Computed values

Crystal; Space group; Functional; Theoretical band-gap energy [eV]
Mn(AsF6)2; P-1; HSE06; 5.4
AlGe; No. 8; HSE06; 0.0
Cs3NaSi4; Cmcm; HSE06; 1.8
Rb4Nb2Si8O23; No. 2; HSE06; 5.7